At the DD-r2SCAN level, a H–Si defect pair (H(i)–Si(Hf)) in monoclinic hafnia [P21/c, #14] (total spin moment of 0 μB in the +1 charge state and 1 μB in the 0 charge state) (remark: one charge is never the lowest (negative U)) shows a generalised configuration coordinate offset ΔQ between the +1 and 0 charge states of 5.43 amu^½ Å and a maximum ionic displacement between the +1 and 0 charge states of 0.61 Å.
At the r2SCAN+rVV10 level, a w-AlN(0001) capacitor (Nb(111) electrodes, shorted, V = 0) (monodomain ferroelectric 8 cation layers thick, bcc Nb strained to be commensurate with it, sharp interfaces) (remark: not checked against measurements) shows a mean out-of-plane polar shift between the cation and anion sublattices in the bulk of 0.59 Å.
At the transition-state theory with Eckart tunneling on ωB97M-V//ωB97X-D3(BJ) level, the exchange reaction SnCl4(g) + Ga(CH3)3(g) → Sn(CH3)Cl3(g) + Ga(CH3)2Cl(g) (remark: not checked against measurements) shows a log10 rate constant (cm3 molecule-1 s-1, 100 °C, high-P limit) of -17.7, a log10 rate constant (cm3 molecule-1 s-1, 200 °C, high-P limit) of -17.1, a log10 rate constant (cm3 molecule-1 s-1, 300 °C, high-P limit) of -16.7 and a log10 rate constant (cm3 molecule-1 s-1, 400 °C, high-P limit) of -16.3.
At the rev-vdW-DF2 level, the band of the antisymmetric Hf-O stretch of O bonded to C and Hf (one mode per cell) at the reacting site after the step O-H* + Hf(OEt)4 → O-Hf(OEt)3* + EtOH on α-cristobalite SiO2(101) with 4.9 single silanols per nm² (1.6 nm² cell) (remark: not checked against measurements; the product may have lower forms) shows an IR band intensity per simulation cell (electric field along the surface normal) of 0.2 km/mol.
According to r2SCAN, titanium disilicide (TiSi2) [Cmcm, #63] (C49 structure, axes a < c < b, uniaxial tension along [001], other stresses relaxed) (remark: not checked against measurements; approximate; only a few wavevectors were tested) has an elastic-instability-limited theoretical strength (true stress) of 24.7 GPa and a relative elongation ΔL/L0 at the first loss of stability of 13.1 %.
At the RPBE level, a vacancy–C defect pair (Vac(V)–C(i)) in vanadium trialuminide (Al3V) [I4/mmm, #139] (Strukturbericht D0_22) (remark: not checked against measurements; probably only metastable against splitting into two defects) shows a defect formation energy relative to the lowest-energy C site at the Al-rich limit where a native defect becomes spontaneous of 0.45 eV, a defect formation energy relative to the lowest-energy C site at the V-rich limit where a native defect becomes spontaneous of 2.53 eV and a formation energy relative to the most stable C site, at the midpoint of the chemical potential range of 1.49 eV.
According to HSE06, diffusion of the B interstitial or interstitialcy along the Σ5 (210)[001] symmetric tilt grain boundary in diamond-cubic Si (charge +1) (remark: not checked against measurements; no finite-size charge correction) has a migration energy barrier in the [001] direction of 1.00 eV, a migration energy barrier in the [1-20] direction of 1.11 eV and a lowest-direction migration energy relative to bulk of 0.24 eV.
According to LDA, monoclinic (P21/c) ZrO2 with N on 1.56% of the anion sites and H on 1.56% of the anion sites (stress-free, Zr32O62NH cell) has a mean static dielectric constant at fixed strain of 19.3, a lowest principal static κ at fixed strain of 16.1, an intermediate principal static dielectric constant at constant strain of 20.2 and a highest principal static relative permittivity at constant strain of 21.7.
At the PBEsol with a finer k-mesh on r2SCAN+rVV10 geometries level, a shorted capacitor of wurtzite AlN (0001) between Ti-ended TiN(111) electrodes (8 cation planes thick, rock-salt TiN strained to fit the film, abrupt single-domain model, with 2/3 N added for each outermost cation at its top interface, polarized toward the top interface) (remark: not checked against measurements; includes any change in the interface's reconstruction) shows an energy relative to the stoichiometric interface (N2 reference at 0 K, uncorrected) of -2.43 eV per N added.
At the r2SCAN+rVV10//rev-vdW-DF2 level, the elementary step CH2CHCHCH2* → CH2CHCHCH* + H* at the Hf/N-terminated (100) surface of HfN (remark: the same calculation in rev-vdW-DF2 missed its lab check) shows an activation energy (Ea) relative to the adsorbed reactant state of 1.79 eV and a transition-state energy relative to the gas-phase reactant of -1.17 eV.
According to optB88-vdW//rev-vdW-DF2, OH adlayer on the Al-terminated Ni2Al3 (10-11) facet (slab area 1.21 × 10⁻¹⁴ cm² per cell) (remark: not checked against measurements; the surface itself rearranges) has an integral formation energy per adsorbate at 8.3 nm⁻², H2O(g)/H2(g) references of -1.78 eV and an integral formation energy per adsorbate at 12.4 nm⁻², H2O(g)/H2(g) references of -1.72 eV.
According to optB88-vdW//rev-vdW-DF2, N2H4(a) → NH2NH(a) + H(a) on the Mo(110) surface with a preadsorbed iodine density of 6.2 atoms/nm² (slab area 1.12 × 10⁻¹⁴ cm² per cell) (remark: the same calculation in rev-vdW-DF2 missed its lab check on clean surfaces' barriers; any barrier to entering the layer is left out) has a transition-state energy relative to the gas-phase reactant of -0.31 eV.